Computed values

Within LDA, orthorhombic TiZrSi2 (Pmn21, No. 31) is found to have a density of states within about 0.2 eV of the Fermi level of 0.292 states/eV per atom.

The (11-20) surface of hexagonal Bi2AuAgSr2 (P-6m2, No. 187) (film thickness 4.9 Å) was studied in PBE+D3(BJ), where its theoretical smallest direct gap equals 0.712 eV.

tetragonal InAl (P4/mmm, No. 123) was studied in PBEsol (remark: doubtful: the k-mesh, or the interpolation on it, may be too coarse), where its mean distance to the nearest neighbour equals 3.016 Å.

Within PBE, the (11-20) surface of trigonal InBNP (P3m1, No. 156) (film thickness 5.1 Å) is found to have a mean distance to the nearest neighbour of 1.746 Å, a distance between the film's outermost nuclei of 3.574 Å and a shortest distance between two atoms of 1.388 Å.

The (001) surface of orthorhombic K3Cl2Br (Immm, No. 71) (film thickness 20.7 Å) was studied in PBE, where its mean distance to the nearest neighbour equals 3.172 Å, its distance between the film's outermost nuclei equals 18.25 Å and its shortest distance between two atoms equals 3.133 Å.

The (010) surface of monoclinic AlTlPAs (Pm, No. 6) (film thickness 18.7 Å) was studied in LDA, where its electron affinity equals 4.65 eV.

Within PBE, the (100) surface of tetragonal CoLaSi (P4/nmm, No. 129) (film thickness 4.1 Å) (remark: doubtful: the gap is so narrow that the bands may be crossed or inverted) is found to have a theoretical band gap of 0.07 eV.

hexagonal gallium(II) sulfide (P63mc, No. 186) was studied in LDA, where its theoretical smallest direct gap equals 1.301 eV. When GaS (hexagonal layered, P63/mmc) is measured, the smallest direct gap is 3.1 eV.

The (11-20) surface of NiAs-type CrTe (P63/mmc) (4.1 Å film) was studied in PBE, where its surface energy equals 0.28 J/m².

A neutral Sc-site vacancy in rhombohedral Ga2InScO6 (R3, No. 146) (40-atom cell, μi = μi(pure element)) was studied in PBEsol, where its defect formation energy equals 13.13 eV.

The (010) surface of orthorhombic Ga2InAs3 (Cmc21, No. 36) (film thickness 3.5 Å) was studied in PET-OMAD-S (machine-learned potential), where its surface energy equals 0.48 J/m².

A thin (110)-oriented layer of potassium chloride (about 11 Å thick, with silver in place of the outermost potassium) was studied in RPBE, where its ionization potential equals 6.91 eV.

Within PET-OMAD-S (machine-learned potential), a neutral Y-site vacancy in trigonal Sc2YN3 (P-3m1, No. 164) (36-atom cell, μi = μi(pure element)) is found to have a defect formation energy of 8.42 eV.

The (11-20) surface of rhombohedral ZnPd (R-3m, No. 166) (film thickness 5.7 Å) was studied in SevenNet-l3i5 (machine-learned potential), where its surface energy equals 1.47 J/m².

Within LAK, a Bi substitutional on Se in orthorhombic SnPbSSe (Pmm2, No. 25) (substituted fraction x = 1/8) (remark: doubtful) is found to have a substitution energy of 1.76 eV.

Within RPBE+D3, a 2D slab of 4H-tin disulfide (4 ML) is found to have an electron affinity of 5.19 eV. Measurements on SnS2 (P-3m1) find an electron affinity of 4.2 eV.